## MoW2Nb2Ta in #65, (010) facet, 11.4 Å film
PBEsol results
E_vac − EF: 4.70 eV

## AlZnAuSc in #216, (110) facet, 11.4 Å film
r2SCAN results
E_vac − EF: 4.21 eV

## Hf5Te4 in #87
rev-vdW-DF2 results
DOS within ~0.4 eV of EF: 0.572 states/eV per atom

## HfCs2Cl4Br2 in #12
r2SCAN results
atomic volume: 33.1 Å3/atom

## TaZr5N6 in #6, As at the N position (next to 1 Ta and 5 Zr), 1 in 12
HSEsol results
DOS within ~0.4 eV of EF: 0.265 states/eV per atom

## chalcopyrite CdSiAs2, Se at the Cd position, 1 in 10
r2SCAN results
substitutional energy: 2.02 eV

## Ga2V2Nb in #12, neutral vacant Ga site, 30-atom cell, from the pure elements
PET-OMat-S (machine-learned potential) results
formation energy: 2.60 eV

## LuLaO2 in R-3m, (11-20) surface, 5.1 Å film
SG4 results
DOS within ~0.2 eV of EF: 0.606 states/eV per atom

## Cd2Cu9Ca in #127
HISS results
calculated band gap: 0.00 eV

## CdK2SiTe4 in #121, (100) facet, 12.7 Å film
PBEsol results
calculated band gap: 1.29 eV

## Hg2OS in I-42d
HSE06 results
atomic volume: 21.5 Å3/atom

## AlCu2Ag in #59
PET-OMat-S (machine-learned potential) results
bulk elastic modulus: 119 GPa

## Al3CuPd4 in #123, (110) facet, 10.7 Å film
PBEsol results
E_vac − EF: 4.82 eV

## Ga2S2Te in I41md, As substituting for Ga, 1 in 12
r2SCAN results
substitutional energy: 2.72 eV

## TlCs2Sb in #11
HSE06 results
min. internuclear distance: 3.021 Å

## Ti3MgO6 in #148
r2SCAN+rVV10 results
remark: doubtful: the gap is so narrow that the bands may be inverted
hole eff. mass (directional harmonic avg.): 1.705 m_0

## Sn3In in #187, (11-20) facet, 8.2 Å film
PBEsol results
mean distance to the closest neighbouring atom: 3.115 Å
film thickness (nucleus to nucleus): 6.341 Å
min. internuclear distance: 3.098 Å

## TiAuAl2 in P4/mmm, Zr substituting for Ti, 12.5% Zr
MS1 results
DOS within ~0.4 eV of EF: 0.444 states/eV per atom

## GaY6As2 in #189, (10-10) facet, 20.3 Å film
r2SCAN+SOC results
DOS within ~0.2 eV of EF: 1.089 states/eV per atom

## GaAlIn3SbAs4 in #8
MACE-MPA-0+D3(BJ) (machine-learned potential) results
VRH shear modulus G: 22.87 GPa
aggregate Young's modulus Y (VRH): 60.69 GPa
highest phonon frequency at q = 0 for the cell used in the calculation: 339.0 cm⁻¹
mixing enthalpy with respect to Cm In3Ga2SbAs4 and Cm In3Al2SbAs4: -3.445 meV/atom
Voigt-Reuss-Hill Poisson ratio ν_VRH: 0.327
empirical Vickers hardness estimate: 3.453 GPa

## Al4PtCo2Ru in #166, (11-20) facet, 10.3 Å film
r2SCAN results
E_vac − EF: 4.89 eV

## SbAs3Se6 in #26
rev-vdW-DF2 results
enthalpy of formation: -0.14 eV/atom

## V3Mo8 in C2/m, Cr substituting for V (site 2 of 2), 1 in 9
PBEsol results
DOS within ~0.4 eV of EF: 0.578 states/eV per atom

## InCuAgSc in #216, (110) facet, 11.5 Å film
AM05 results
DOS within ~0.2 eV of EF: 0.554 states/eV per atom